DFT results

[r²SCAN+rVV10] otherwise clean GaAs(111)A-2×2, reaction C2H5* + H* → C2H6(g) (recombinative desorption) at two bonded surface atoms (Ga-C2H5 and As-H), 1.66 nm² cell: Bader charge of the reacting Ga atom at the transition state = 0.82 e, Bader charge of the reacting As atom at the transition state = -0.49 e, Bader charge of the reacting H atom at the transition state = -0.03 e, Bader charge of the reacting C atom at the transition state = -0.32 e